HISS run on diamond-cubic Ge [Fd-3m], interstitial Zn, net spin 1 μB at charge +1 and 0 μB at charge 0 (remark: this method missed its lab check) finished: (+1/0) thermodynamic transition level above the valence band edge = 0.65 eV, donor ionization energy (+1/0) = 0.42 eV
HISS run on alpha-quartz silica, Hf replacing Si next to the O vacancy, total magnetic moment 0 μB for q = +2 and 1 μB for q = +1, metastable configuration at q = +2 (remark: one charge is never the lowest (negative U); such values missed their lab check) finished: E_rel (q = +2, from the q = +1 geometry) = 4.04 eV, E_rel (q = +1, from the q = +2 geometry) = 1.95 eV
ωB97X-D3(BJ) run on gaseous OsF6⁻, quartet, anion of: osmium hexafluoride finished: vibrational zero-point energy = 0.368 eV, lowest harmonic vibrational frequency = 202 cm^-1, highest vibrational frequency in the harmonic approximation = 688 cm^-1
rev-vdW-DF2 run on adsorbed CuI on Al-terminated θ-CuAl2(001) finished: shortest Cu(adsorbate)–Cu(surface) bond length = 2.38 angstrom, d(Cu_ads–Al_surf), shortest = 2.47 angstrom, d(I_ads–Al_surf), shortest = 2.84 angstrom, adsorbate Cu–I bond length = 2.55 angstrom